With optB88-vdW//rev-vdW-DF2, we obtain for CH3CHI adsorbed at Ru(0001) with 3.1 nm⁻² of pre-adsorbed Me-amd (1.59 nm² cell, Me-amd: N,N'-dimethylacetamidinate) (remark: the same calculation in rev-vdW-DF2 missed its lab check on clean surfaces; the clean surface's cell may differ in width) a change in adsorption energy from the clean surface (positive if weaker) of 0.59 eV.
With RPBE//rev-vdW-DF2, we obtain for atomic I on Ir(111) pre-covered by 1,1,1,5,5,5-hexafluoropentane-2,4-dionate at 1.9 per nm² (1.61 nm² cell, hfac: hexafluoroacetylacetonate) (remark: the same calculation in rev-vdW-DF2 missed its lab check on clean surfaces; the clean surface's cell may differ in width) a change in adsorption energy from the clean surface (positive if weaker) of 0.32 eV.
Calculations on C6H6-precovered Mo(110) (1.7 C6H6 per nm²) with adsorbed CH2CH2OH (slab area 1.75 × 10⁻¹⁴ cm² per cell) with optB88-vdW//rev-vdW-DF2 (remark: the same calculation in rev-vdW-DF2 missed its lab check on clean surfaces; the clean surface was searched harder than the layer; the clean surface's cell may differ in width) yield a change in adsorption energy from the clean surface (positive if weaker) of 0.18 eV.
Calculations on NH-precovered Rh(211) (7.5 NH per nm²) with adsorbed RhCl(CO)2 (slab area 1.07 × 10⁻¹⁴ cm² per cell) with optB88-vdW//rev-vdW-DF2 (remark: the same calculation in rev-vdW-DF2 missed its lab check on clean surfaces; the layer rearranges into a higher form than its reference, and a lower one may exist; an adsorbed state may be short-lived; it may split as it lands) yield a change in adsorption energy from the clean surface (positive if weaker) of 1.18 eV.
With optB88-vdW//rev-vdW-DF2, we obtain for atomic H adsorbed on Co/Si-terminated CoSi(100) precovered with 1.3 iPr-amd per nm² (1.56 nm² cell, iPr-amd: N,N'-diisopropylacetamidinate) (remark: the same calculation in rev-vdW-DF2 missed its lab check on clean surfaces; the clean surface's cell may differ in width) a change in adsorption energy from the clean surface (positive if weaker) of -0.02 eV.
With rev-vdW-DF2, we obtain for NbF5 on Si-terminated NbSi2(10-12) with 6.5 preadsorbed CH3 per nm² (slab area 1.53 × 10⁻¹⁴ cm² per cell) (remark: this method missed its lab check on clean surfaces; the surface itself rearranges; an adsorbed state may be short-lived; a ligand has nearly left the adsorbed molecule; may include a further rebuilding of the surface; it binds differently on the clean surface) a change in adsorption energy from the clean surface (positive if weaker) of 0.26 eV.
Calculations on SiH3SiH2 on the Si-terminated IrSi(011) surface (axes b < a < c) with a precoverage of 7.6 Si per nm² (slab area 1.57 × 10⁻¹⁴ cm² per cell) with RPBE//rev-vdW-DF2 (remark: the same calculation in rev-vdW-DF2 missed its lab check on clean surfaces; an adsorbate has partly split) yield a change in adsorption energy from the clean surface (positive if weaker) of 0.97 eV.
With rev-vdW-DF2, we obtain for MoF5 adsorbed on the Si-terminated Mo3Si(110) surface precovered with 8.9 Si atoms/nm² (slab area 1.35 × 10⁻¹⁴ cm² per cell) (remark: this method missed its lab check on clean surfaces; an adsorbed state may be short-lived) a change in adsorption energy from the clean surface (positive if weaker) of 1.01 eV.
Calculations on adsorbed AlI3 on the Al-terminated (001) surface of θ-CuAl2 with a hexafluoroacetylacetonate (hfac) precoverage of 2.2 per nm² (1.83 nm² cell, hfac: hexafluoroacetylacetonate) with RPBE//rev-vdW-DF2 (remark: the same calculation in rev-vdW-DF2 missed its lab check on clean surfaces; the surface itself rearranges; the layer rearranges into a higher form than its reference, and a lower one may exist; an adsorbed state may be short-lived; the layer has a lower arrangement that the search missed; the search may have missed a lower arrangement of the layer; the clean surface's cell may differ in width; it binds differently on the clean surface) yield a change in adsorption energy from the clean surface (positive if weaker) of 2.18 eV.
Calculations on Ni(cyclo[C(CHCH3)CHCHCHCH]) adsorbed on Ni-terminated δ-Ni2Si(100) (axes b < a < c) precovered with 15.3 Si per nm² (1.05 nm² cell) with optB88-vdW//rev-vdW-DF2 (remark: the same calculation in rev-vdW-DF2 missed its lab check on clean surfaces; it binds differently on the clean surface) yield a change in adsorption energy from the clean surface (positive if weaker) of 0.50 eV.